Simulation summary

At the scalar-relativistic Hartree-Fock level, a pair of neutral Li and Mg atoms in vacuum (lowest state found, referenced to the free atoms) (remark: not checked against measurements) shows an interaction energy (0.6 Å apart) of 87.08 eV, an interaction energy (0.7 Å apart) of 53.59 eV, an interaction energy (0.8 Å apart) of 34.31 eV, an interaction energy (0.9 Å apart) of 23.05 eV, an interaction energy (1 Å apart) of 16.30 eV and an interaction energy (1.1 Å apart) of 12.10 eV.
According to rev-vdW-DF2, SiClI(ads) on Si-terminated WSi$_2$(112), tetragonal phase has a net Bader charge on the adsorbate of -0.11 e, a work function change on adsorption (one adsorbate per 1.24 nm²) of 0.24 eV and a highest harmonic wavenumber of the adsorbate of 500 cm-1.
At the LAK on r2SCAN geometries level, an In atom (bonded to 5 O; 3.82 Å from the defect) at an O vacancy holding one H (charge -1; as H on metal; the missing O was bonded to 2 In and 2 Zn; nearest metals Zn at 1.8 Å, Zn at 1.9 Å, In at 2.1 Å, In at 2.5 Å and Zn at 3.6 Å) in amorphous In-Ga-Zn oxide (In:Ga:Zn = 4:2:3) (remark: such values missed their lab check, which had only other elements; a learned potential made the glass; it may ionize in a larger cell; metals trap two of the electrons, and in HSE06 such forms are almost never as stable as charge +1) shows a quadrupole coupling C_Q of ¹¹⁵In of 221 MHz.
According to harmonic transition-state theory on RPBE//rev-vdW-DF2, the reaction Ru(acac)(CO)* → Ru(acac)* + CO* on Ru(0001) (acac: acetylacetonate) has a log10 of the forward rate constant in s⁻¹ (200 °C) of 3.5, a log10 of the forward rate constant in s⁻¹ (300 °C) of 5.0, a log10 of the forward rate constant in s⁻¹ (400 °C) of 6.0 and a log10 of the backward rate constant in s⁻¹ (300 °C, per site at unit coverages) of 4.1.